DFT results

compound	symmetry	system	method	remark	result
NaCuCdS2	P3m1, trigonal	Ag_Cd, site fraction 1/9	r2SCAN	-	lattice constant a 3.940 Å; lattice constant c 7.426 Å; mean distance from the doped site to its 4 nearest neighbours 2.615 Å; change in volume per atom -0.272 %
SrLaCu2As2	P-3m1, trigonal	neutral Sr_La, 24 atoms/cell	vdW-DF2	-	density of states within about 0.4 eV of the Fermi level 0.339 states/eV per atom
ZrPtSSe3	Pm, monoclinic	freestanding sheet, 3 monolayers	r2SCAN+D3(BJ)-ATM	doubtful	mean electron mass 0.58 m_e
MgBePbGeP4	I-4	-	PET-OMat-S (machine-learned potential)	-	elastic constant C44 47.37 GPa; highest zone-centre vibration of the computed cell 539.9 cm⁻¹; energy of mixing from MgBePb2P4 and MgBeGe2P4 in the I-4 structure -14.85 meV/atom; Poisson's ratio (Hill average) 0.264; longitudinal speed of sound in a polycrystal 5.171 km/s; transverse speed of sound in a polycrystal 2.929 km/s